First-principles data

formula  system  theory  remark  result
Al(N(CH$_3$)$_2$)(C$_2$H$_5$)* decomposition to Al(N(CH$_3$)$_2$)* and C$_2$H$_5$* on aluminum-terminated Al$_3$Ti(110)  -  harmonic transition-state theory on r2SCAN+rVV10//rev-vdW-DF2  the same calculation in rev-vdW-DF2 missed its lab check on barriers  log10 of the forward rate constant in s⁻¹ (200 °C) 2.7; log10 of the forward rate constant in s⁻¹ (300 °C) 4.7; log10 of the forward rate constant in s⁻¹ (400 °C) 6.1
the reaction SiClOCH3* → CH3O* + SiCl* on Si-terminated TaSi2(10-12)  -  harmonic transition-state theory on optB88-vdW//rev-vdW-DF2  the same calculation in rev-vdW-DF2 missed its lab check on barriers  log10 of the forward rate constant in s⁻¹ (200 °C) 12.4; log10 of the forward rate constant in s⁻¹ (300 °C) 12.5; log10 of the forward rate constant in s⁻¹ (400 °C) 12.6; log10 of the backward rate constant in s⁻¹ (300 °C, per site at unit coverages) 8.2
surface reaction C$_2$H$_4$_ads → CH$_2$CH_ads + H_ads on single-crystal Mo(111)  -  harmonic transition-state theory on rev-vdW-DF2  this method missed its lab check on barriers  log10 of the forward rate constant in s⁻¹ (200 °C) 6.7; log10 of the forward rate constant in s⁻¹ (300 °C) 7.8; log10 of the forward rate constant in s⁻¹ (400 °C) 8.5; log10 of the backward rate constant in s⁻¹ (300 °C, per site at unit coverages) 6.1; log10 of the reaction probability per collision from the gas (300 °C) 0.0
clean (100) surface of TiN  surface Ti atom (bonded to 5 N, and to O of the adsorbate; 0.1 Å below the adsorbate-free surface's top heavy atom) beside intact adsorbed iPrOH, at a coverage of 0.86/nm²  r2SCAN on r2SCAN+rVV10 geometries  -  Bader charge of Ti (ground state) 1.87 e; Bader charge of Ti (with the core hole, counting its charge) 1.49 e
gas-phase dissociation GaMe → Ga + CH3  -  CCSD(T)//ωB97X-D3(BJ)  not checked against measurements  bond dissociation energy at 0 K 2.66 eV
SiH2Cl2 adsorbed on fluorinated anatase TiO2(101), with 5.2 terminal F and 5.2 bridging F per nm²  coverage 0.86 per nm², intact  r2SCAN+rVV10  -  net Bader charge on the adsorbate 0.04 e; vacuum level shift on adsorption -0.26 eV
an O vacancy holding two H in amorphous In-Ga-Zn oxide (In:Ga:Zn = 5:1:6)  mean over sites, Fermi level at the conduction band minimum, against ½O2 and ½H2  r2SCAN  a learned potential made the glass; not checked against measurements  formation energy (charge +2) 1.63 eV
helium–tantalum neutral-atom pair in isolation  lowest-lying state found, unrestricted orbitals  scalar-relativistic r2SCAN  -  net number of unpaired spins (0.35 Å apart) 5; net number of unpaired spins (0.4 Å apart) 5; net number of unpaired spins (0.45 Å apart) 3; net number of unpaired spins (0.5 Å apart) 3; net number of unpaired spins (0.6 Å apart) 3; net number of unpaired spins (0.7 Å apart) 3
wurtzite Al0.75Sc0.25N with Be on 2.08% of the cation sites and O on 2.08% of the anion sites  stress-free, one quasi-random Al35Sc12BeN47O cell  HSE06  this method missed its lab check  calculated band gap (counting any defect levels) 4.82 eV
a rearranged form of amorphous SiO2 with F, after replacing 2.8 O per nm² by 2 F each  1.45 nm² cell  r2SCAN+rVV10  from a provisional projection; one patch of a glass that a learned potential made  mean ICOHP of the intact back bonds to O before the modification (surface Si bonded to 1 F of the added atoms) -9.01 eV; mean ICOHP of the intact back bonds to O after the modification (surface Si bonded to 1 F of the added atoms) -9.16 eV
otherwise hydrogen-covered (000$\bar{1}$) face of 4H-SiC with bilayer steps  reaction SiHCl3(g) → SiCl3* + H* (dissociative adsorption; SiCl3 goes to the C atom and H to the Si atom) at an atom of a step's edge and a top atom bonded to it (bare Si and bare C), surface cell area 2.62 nm²  transition-state theory on HSE06-D3(BJ)//r2SCAN+rVV10  r2SCAN+rVV10 missed its lab check on barriers  log10 of the rate of crossing the barrier in s⁻¹ (from the gas at 1 Torr, per free site, 1100 °C) 2.9; log10 of the rate of crossing the barrier in s⁻¹ (from the gas at 1 Torr, per free site, 1350 °C) 2.8; log10 of the rate of crossing the barrier in s⁻¹ (from the gas at 1 Torr, per free site, 1600 °C) 2.7; log10 of the rate constant of crossing the barrier in s⁻¹ (from the adsorbed state, 1100 °C) 11.4; log10 of the rate constant of crossing the barrier in s⁻¹ (from the adsorbed state, 1350 °C) 11.5; log10 of the rate constant of crossing the barrier in s⁻¹ (from the adsorbed state, 1600 °C) 11.6
oxidative addition Pt(CH$_3$)$_2$(CO)(g) + H$_2$(g) → PtH$_2$(CH$_3$)$_2$(CO)(g)  -  transition-state theory with Eckart tunneling on ωB97M-V//ωB97X-D3(BJ)  this method missed its lab check on rates; needs a change of spin, so may be far slower; may be far slower at low pressure; a path in another spin may be far faster; strong spin-orbit coupling is left out  log10 of the reaction probability per collision (100 °C, triplet path, high-pressure limit) -29.7; log10 of the reaction probability per collision (200 °C, triplet path, high-pressure limit) -24.0; log10 of the reaction probability per collision (300 °C, triplet path, high-pressure limit) -20.2; log10 of the reaction probability per collision (400 °C, triplet path, high-pressure limit) -17.6